Computed values

GdTbO2Se (P3m1) / DFT-r2SCAN / formation energy: -3.39 eV per atom
Cu6NbVTe8 (P-42m) / r2SCAN+rVV10 / formation energy: -0.30 eV per atom
Nb6WIr (Amm2, No. 38) / DFT-r2SCAN / formation energy: -0.23 eV per atom
BaMgNiH4 (P2_13, No. 198) / DFT-r2SCAN / formation energy: -0.50 eV per atom
Sr3Ni4As4 (Immm, No. 71) / DFT-r2SCAN / formation energy: -0.79 eV per atom
EuHf(AsO4)2 (C2) / DFT-r2SCAN / formation energy: -2.36 eV per atom
Y3RhSi2 (Pnma, No. 62) / DFT-r2SCAN / formation energy: -0.92 eV per atom
Tl4Mg3SnF12 (Im-3m, No. 229) / DFT-r2SCAN / formation energy: -2.81 eV per atom
KMgNpCl6 (P-31c, No. 163) / r2SCAN+U / formation energy: -2.28 eV per atom
Y2V2Co15 (R-3m, No. 166) / DFT-r2SCAN / formation energy: -0.07 eV per atom
ZnGaVO4 (C2/m) / r2SCAN+U / formation energy: -2.20 eV per atom
Sr5MnN5 (C2/m) / DFT-r2SCAN / formation energy: -0.84 eV per atom
Cs2CdBiH (P2_1/m, No. 11) / r2SCAN+rVV10 / formation energy: -0.39 eV per atom
Sr3Y2O6 (I4/mmm, No. 139) / DFT-r2SCAN / formation energy: -3.21 eV per atom
C11H5F4NO (P-1, No. 2) / r2SCAN+rVV10 / formation energy: -0.47 eV per atom
SrAuSn3 (Cmmm, No. 65) / DFT-r2SCAN / formation energy: -0.44 eV per atom